First-principles data

crystal & symmetry & theory & B$_{0}$ [GPa] \\
\hline
Ag1 In1 Ir1 Mg1 & #216 & DFT (PBEsol) & 130 \\
Mo1 Ni3 & #223 & EAM (force field) & 151 \\
Au2 Bi1 Cs4 P1 & #38 & DFT (PBEsol) & 16 \\
Cr1 Nb1 Ta1 & #74 & DFT (PBEsol) & 214 \\
Mg4Sb5As3 & P1 & DFT (PBEsol) & 36 \\
Ag2 Ge1 La1 Si1 & #107 & DFT (PBEsol) & 100 \\
Ga1 In1 Mg1 Se2 Te2 & #5 & DFT (PBEsol) & 30 \\
MgB2SeS3 & Cm & DFT (PBEsol) & 39 \\
As1 Cu1 Sr1 & #194 & PET-OMAD-S (machine-learned potential) & 60 \\
Ga1 Zr5 & #65 & PET-OMat-S (machine-learned potential) & 85 \\
MgZnSi2Sb4 & I-4 & PET-OMAD-S (machine-learned potential) & 50 \\
Be2 Se2 Te1 Zn1 & #119 & PET-OMat-S (machine-learned potential) & 60 \\
Cu2 Mg1 Y1 & #225 & DFT (r2SCAN) & 75 \\
Au1 Cl3 Rb4 & #221 & PET-MAD-S 1.6 (machine-learned potential) & 15 \\
Na2AgTlBr6 & R3 & PET-OMat-S (machine-learned potential) & 22 \\
As1 Ga3 In1 N3 & #8 & PET-OMAD-S (machine-learned potential) & 124 \\
In3 Os1 & #136 & PET-OMat-S (machine-learned potential) & 93 \\
lanthanum monoxide & #225 & PET-OMAD-S (machine-learned potential) & 135 \\
SrCd5Se6 & C2/m & DFT (PBEsol) & 61 \\
Pb1 S2 Se2 Si1 & #5 & DFT (PBEsol) & 15 \\
Cs1 In2 Na1 O2 & #8 & MACE-MPA-0 (machine-learned potential) & 23 \\
S1 Se3 V8 & #107 & rVV10 & 77 \\
La1 Pt1 Zn1 & #129 & MACE-MPA-0 (machine-learned potential) & 75 \\
As2 Cd1 Mg1 Rb2 & #115 & BEEF-vdW & 22 \\